We ran r2SCAN+SOC on HgZn$_2$Se$_3$ (#24) (remark: doubtful: the gap is so narrow that the bands may be crossed or inverted) and found that its computed band gap is 0.05 eV.
We ran PET-OMat-S (machine-learned potential) on Bi$_2$BaO$_6$ (#162) (remark: without LO-TO splitting) and found that its top optical phonon is 536 cm-1.
We ran optB86b-vdW on I$_8$BrCl$_3$ (#1) and found that its computed band gap is 1.41 eV.
We ran DFT-PBEsol on hexagonal CdTe (+0.75% biaxial strain in the (11-20) plane) and found that its lowest optical phonon at the zone centre (negative if imaginary) is 27.78 cm⁻¹.
When ordered K$_2$Si$_{0.5}$Ge$_{0.5}$P$_2$ (#23) (+2% uniaxial strain along [001]) is calculated with HISS, the computed band gap is 2.13 eV.
When PtTi$_2$S$_4$Se$_2$ (#156) is calculated with r2SCAN+D3(BJ) (remark: without LO-TO splitting), the top optical phonon is 373 cm-1.
When Ba5Ta4O15 (P-3m1) (-0.8% uniaxial strain along [1-100]) is calculated with PET-OMat-S (machine-learned potential), the lowest optical phonon at the zone centre (negative if imaginary) is 57.90 cm⁻¹.
When FeS (#129) (+1% uniaxial strain along [100]) is calculated with rVV10 (remark: without LO-TO splitting), the top optical phonon is 391 cm-1.
We ran DFT-PBEsol on Ti2InAl (I-4m2) and found that its phonon-limited resistivity at 300 K is 32.5 μΩ cm.
When Se2Te (C2) is calculated with DD-RSH-CAM, the computed band gap is 1.57 eV.
We ran hybrid DFT (HSE06) on Al$_3$Cu$_3$SiSe$_8$ (#81) and found that its computed band gap is 2.60 eV.
We ran PET-OMat-S (machine-learned potential) on InK$_2$RbCl$_4$ (#10) and found that its lowest optical phonon at the zone centre (negative if imaginary) is 25.58 cm⁻¹.
We ran PBEsol+D3 on ordered In$_{0.25}$Al$_{0.75}$Sb (#25) (+1.6% uniaxial strain along [100]) and found that its volume is 30.5 Å³/atom.
We ran hybrid DFT (HSE06) on Cu3Au-type InPt$_3$ (+3.6% uniaxial strain along [001], other dimensions held) and found that its density of states within about 0.2 eV of the Fermi level is 0.625 states/eV per atom, its mean Fermi velocity is 4.727 10⁵ m/s, its energy relative to the unstrained cell is 18.00 meV/atom and its uniaxial stress, positive in tension is 9.289 GPa.
When IrNi$_7$Ta$_4$ (#12) is calculated with DFT-PBEsol, the energy of formation is -0.24 eV/atom.
We ran hybrid DFT (HSE06) on PtSr$_2$H$_4$ (#139) and found that its volume is 14.8 Å³/atom.